Calculated properties

Calculations on the reaction PH2* → PH* + H* (decomposition of an adsorbed fragment; the group's H moves to a surface Si atom that is two bonds from its site, and its P atom bonds to a surface Si atom that is bonded to its site) at the two atoms of one dimer (Si-PH2 and Si-H) on otherwise clean (2×1)-Si(001) with a lone Ge atom right below the active site (slab model with a 2.36 nm² lateral cell) with transition-state theory on RPBE//r2SCAN+rVV10 (remark: r2SCAN+rVV10 missed its lab check on barriers; a bare dimer is flat rather than buckled in some state) yield a log10 of the rate constant in s⁻¹ at 400 °C of 5.9, a log10 of the rate constant in s⁻¹ at 600 °C of 7.4, a log10 of the rate constant in s⁻¹ at 800 °C of 8.4 and a log10 of the rate constant in s⁻¹ at 1000 °C of 9.1.

With transition-state theory on rev-vdW-DF2//r2SCAN+rVV10, we obtain for the reaction O-H* + (O)2InMe* → (O)3In* + CH4 (later ligand exchange; following O-H* + InMe3 → O-InMe2* + CH4 and then O-H* + O-InMe2* → (O)2InMe* + CH4; the grafted In is bonded to two O of the surface) on amorphous SiO2 surface with an OH density of 4.1 nm⁻² (slab model with a 1.45 nm² lateral cell) (remark: r2SCAN+rVV10 missed its lab check on barriers; may be largely strain; one patch of a glass that a learned potential made) a log10 k (s⁻¹) for barrier crossing from the initial state of the path, 100 °C of -4.6, a log10 k (s⁻¹) for barrier crossing from the initial state of the path, 200 °C of -1.0, a log10 k (s⁻¹) for barrier crossing from the initial state of the path, 300 °C of 1.3 and a log10 k (s⁻¹) for barrier crossing from the initial state of the path, 400 °C of 3.0.

With transition-state theory on r2SCAN+rVV10, we obtain for the reaction PH2* + H* → PH* + H2(g) (elimination from an adsorbed fragment; the group's H leaves with the other site's H) at two neighbouring rebonded atoms at a step's foot (Si-PH2 and Si-H) on otherwise H-covered Si(001)-2×1 with rebonded SB steps (4.73 nm² cell) (remark: not checked against measurements; the saddle may be that of another motion) a log10 of the rate constant in s⁻¹ at 400 °C of -2.1, a log10 of the rate constant in s⁻¹ at 600 °C of 2.0, a log10 of the rate constant in s⁻¹ at 800 °C of 4.6 and a log10 of the rate constant in s⁻¹ at 1000 °C of 6.3.

With transition-state theory on RPBE//r2SCAN+rVV10, we obtain for the reaction Cl* + H* → HCl(g) (recombinative desorption) at neighbouring atoms of two dimers in one row (Ge-Cl and Ge-H) on otherwise bare Si0.75Ge0.25(001)-2×1 surface, biaxially strained by −1.0% to match the in-plane lattice of Si (slab model with a 2.36 nm² lateral cell) (remark: r2SCAN+rVV10 missed its lab check on barriers; one random arrangement of the alloy; the products lie above the transition state; the saddle may be that of another motion) a log10 of the rate constant in s⁻¹ at 400 °C of 5.9, a log10 of the rate constant in s⁻¹ at 600 °C of 7.8, a log10 of the rate constant in s⁻¹ at 800 °C of 9.1 and a log10 of the rate constant in s⁻¹ at 1000 °C of 9.9.